Sr2ZrRuO6 (I4/m) (-4.5% biaxial strain parallel to (001)) was studied in DFT (PBEsol) (remark: doubtful: the average over energy may be far from the value at the Fermi level itself, and can even change the other way), where its N(E) within ~0.2 eV of E_F equals 0.294 states/eV per atom.

Within DFT (PBE), dhcp Al is found to have a N(E) within ~0.2 eV of E_F of 0.411 states/eV per atom.

half-Heusler NbCoSb (+2.4% biaxial strain parallel to (001)) was studied in vdW-DF2, where its lowest optical-branch frequency at the BZ center (negative for an imaginary mode) equals 135.4 cm^-1.

NaLa2FeO6 (R-3) (+1% biaxial strain parallel to (11-20)) was studied in LAK (remark: doubtful), where its electron band mass equals 1.95 mₑ.

Within DFT (r2SCAN), CdSiNSb (P3m1) (+1.5% axial strain in the [1-100] direction) is found to have a lowest optical-branch frequency at the BZ center (negative for an imaginary mode) of 68.83 cm^-1.

BaFe2P2I2 (Immm) (+1% axial strain in the [100] direction) was studied in DFT (PBEsol), where its lattice parameter a equals 5.142 Å, its b-axis length equals 7.047 Å, its unit cell dimension c equals 9.977 Å, its calculated density equals 5.188 g cm⁻³, its nearest-neighbor distance averaged over all atoms equals 2.386 Å and its distance from phosphorus to the closest atom in its first coordination shell equals 2.091 Å.

Co3GeSi4 (R3) was studied in DFT (PBEsol), where its calculated density equals 6.262 g cm⁻³, its nearest-neighbor distance averaged over all atoms equals 2.349 Å, its lattice parameter a equals 6.134 Å, its unit cell dimension c equals 8.832 Å and its mean distance d_avg of the 13 nearest atoms from the Ge site equals 2.675 Å.

CaMnSSe (Cm) (+1.6% axial strain in the [100] direction) was studied in AM05, where its magnetic moment equals 0.0 μ_B/atom.

Within LAK, FeGa3 (P42/mnm) (+1.2% biaxial strain parallel to (001)) is found to have an electron band mass of 1.03 mₑ.

SnSi2Ge3 (P3m1) (-2.4% biaxial strain in the (11-20) plane) was studied in GFN1-xTB (tight binding), where its strain energy per atom equals 10.33 meV per atom and its half-trace of the in-plane stress tensor (compression negative) equals -2.655 GPa.

Zn2SSe (P-4m2) (-1% uniaxial strain along [100]) was studied in DFT (PBEsol), where its volume per atom equals 21 Å^3/atom.

KBiO2 (R-3m) was studied in DFT (PBEsol) (remark: without LO-TO splitting), where its ω_max(Γ) equals 395 cm^-1.

In2AlB3N6 (P-6) was studied in rev-vdW-DF2, where its E_form equals -0.5 eV per atom.

Within DFT (PBE), NbWSi4 (C2/m) (+1.5% axial strain in the [010] direction) is found to have a volume per atom of 14 Å^3/atom.

Within PBE+U, Zn2Mn3O8 (C2/m) is found to have a lattice parameter a of 9.860 Å, a b-axis length of 5.783 Å, a unit cell dimension c of 5.011 Å and a conventional-cell β of 101.8 °.

Within hybrid DFT (HSE06), ordered Si0.125Ge0.875 (P-43m) (-0.8% biaxial strain parallel to (111)) is found to have a calculated E_gap of 0.8 eV.